* BFe₂O₄ (Pmc2₁): r²SCAN+U ⟨V_Bader⟩(Fe) 8.5 Å³, ⟨V_Bader⟩(B) 1.6 Å³, ⟨V_Bader⟩(O) 12.6 Å³
* Ag2Ga6Al (R3): r2SCAN ⟨V_Bader⟩(Ag) 20.2 Å³, ⟨V_Bader⟩(Ga) 18.1 Å³, ⟨V_Bader⟩(Al) 13.2 Å³
* TaI2Br2 (Immm): r²SCAN+rVV10 ⟨V_Bader⟩(Ta) 14.3 Å³, ⟨V_Bader⟩(I) 39.8 Å³, ⟨V_Bader⟩(Br) 34.4 Å³
* Ir₅Ta₄Zr (P4/mmm): r2SCAN ⟨V_Bader⟩(Zr) 12.9 Å³, ⟨V_Bader⟩(Ta) 12.8 Å³, ⟨V_Bader⟩(Ir) 19.5 Å³
* La6Mg4Pd13 (Im-3m): r2SCAN ⟨V_Bader⟩(La) 22.1 Å³, ⟨V_Bader⟩(Mg) 8.2 Å³, ⟨V_Bader⟩(Pd) 24.0 Å³
* C₇H₇NO₆Zn (C2/c): r²SCAN+rVV10 ⟨V_Bader⟩(N) 12.8 Å³, ⟨V_Bader⟩(H) 3.1 Å³, ⟨V_Bader⟩(Zn) 9.3 Å³, ⟨V_Bader⟩(C) 8.1 Å³, ⟨V_Bader⟩(O) 16.1 Å³
* Cu₃GdIn₃Y₂ (Amm2): r2SCAN ⟨V_Bader⟩(Gd) 18.8 Å³, ⟨V_Bader⟩(Y) 16.5 Å³, ⟨V_Bader⟩(Cu) 20.8 Å³, ⟨V_Bader⟩(In) 25.1 Å³
* C₉H₁₉NO₇ (P1): r²SCAN+rVV10 ⟨V_Bader⟩(C) 7.1 Å³, ⟨V_Bader⟩(H) 4.9 Å³, ⟨V_Bader⟩(O) 16.3 Å³, ⟨V_Bader⟩(N) 7.3 Å³
* Au₂ZnZr (Fm3̄m): r2SCAN ⟨V_Bader⟩(Zr) 13.2 Å³, ⟨V_Bader⟩(Au) 22.4 Å³, ⟨V_Bader⟩(Zn) 13.2 Å³
* FeGa₃Ge₂La₃ (P6̄2m): r2SCAN ⟨V_Bader⟩(La) 22.7 Å³, ⟨V_Bader⟩(Fe) 17.1 Å³, ⟨V_Bader⟩(Ga) 20.9 Å³, ⟨V_Bader⟩(Ge) 27.0 Å³
* Na₃O₆Sr₂Tc (C2/m): r2SCAN ⟨V_Bader⟩(Na) 8.8 Å³, ⟨V_Bader⟩(Sr) 16.5 Å³, ⟨V_Bader⟩(Tc) 10.2 Å³, ⟨V_Bader⟩(O) 16.3 Å³
* Cl₄CuKPb (P2₁/m): r²SCAN+rVV10 ⟨V_Bader⟩(K) 21.1 Å³, ⟨V_Bader⟩(Pb) 23.1 Å³, ⟨V_Bader⟩(Cu) 13.3 Å³, ⟨V_Bader⟩(Cl) 29.6 Å³
* Ca2Ni2O5 (Pbam): r²SCAN+U ⟨V_Bader⟩(Ca) 11.2 Å³, ⟨V_Bader⟩(Ni) 8.5 Å³, ⟨V_Bader⟩(O) 12.1 Å³
* C₂₀H₂₂N₈Pd (P1̄): r²SCAN+rVV10 ⟨V_Bader⟩(Pd) 17.3 Å³, ⟨V_Bader⟩(C) 9.2 Å³, ⟨V_Bader⟩(N) 13.4 Å³, ⟨V_Bader⟩(H) 6.7 Å³
* AmNaNb₄O₁₂ (I4/mmm): r2SCAN ⟨V_Bader⟩(Na) 8.4 Å³, ⟨V_Bader⟩(Am) 16.7 Å³, ⟨V_Bader⟩(Nb) 9.0 Å³, ⟨V_Bader⟩(O) 14.6 Å³
* AmBr₄La (C2/c): r²SCAN+rVV10 ⟨V_Bader⟩(La) 22.8 Å³, ⟨V_Bader⟩(Am) 23.7 Å³, ⟨V_Bader⟩(Br) 34.3 Å³